| formula | system | method | energy relative to the unstrained cell [meV/atom] | shear stress [GPa] |
|---|---|---|---|---|
| δ-Pd$_2$Al$_3$ | +3.38% shear strain between [0001] and [11-20] | EAM (force field) | -0.858 | -0.421 |